Q: What does r²SCAN give for TiGaSn (space group Cmmm)?
A: The formation enthalpy is -0.26 eV/atom.

Task: estimate the r²SCAN result for HfPdGe (space group P-62m).
Answer: formation enthalpy -0.82 eV/atom

Task: estimate the r2SCAN+rVV10 result for Sn2VO4F (space group P21/c).
Answer: formation enthalpy -2.11 eV/atom

Q: What does r2SCAN+U give for NiIr2O5 (space group Cmcm)?
A: The formation enthalpy is -0.81 eV/atom.

Task: estimate the r²SCAN result for MnFeGe2 (space group Amm2).
Answer: formation enthalpy -0.03 eV/atom

Q: What does r²SCAN give for VO2F (vanadium dioxyfluoride) (space group Cc)?
A: The formation enthalpy is -2.64 eV/atom.

Task: estimate the r²SCAN result for GeV2S4 (space group P-3m1).
Answer: formation enthalpy -0.94 eV/atom

Q: What does r²SCAN give for Ti5VNi4 (space group P4/m)?
A: The formation enthalpy is -0.30 eV/atom.

Task: estimate the r2SCAN+U+rVV10 result for FeRhO2(SO4) (space group P2/c).
Answer: formation enthalpy -1.26 eV/atom

Q: What does r2SCAN+U+rVV10 give for BiMo2O7 (space group P21/m)?
A: The formation enthalpy is -1.81 eV/atom.

Task: estimate the r2SCAN+U result for Cu2FeAlO5 (space group P2/c).
Answer: formation enthalpy -1.75 eV/atom

Q: What does r²SCAN give for CaCuAs (space group P4/nmm)?
A: The formation enthalpy is -0.86 eV/atom.